Simulation summary

According to r2SCAN+U+V, the silver nickel fluoride Ag$_3$NiF$_6$ (P2$_1$/c) (element: Ag) has a mean Hubbard parameter U from r2SCAN linear-response calculations of 5.19 eV and a mean linear-response V (metal–ligand, r2SCAN) of 0.90 eV. At the r2SCAN+U+V level, RbTl$_3$Cr$_2$V$_2$Cl$_{12}$ (Pm) (element: Cr) shows a mean Hubbard parameter U from r2SCAN linear-response calculations of 5.35 eV and a mean linear-response V (metal–ligand, r2SCAN) of 0.13 eV. At the r2SCAN+U level, FeSi$_{16}$C$_{15}$ (Cm) (element: Fe) shows a mean Hubbard parameter U from r2SCAN linear-response calculations of 6.09 eV.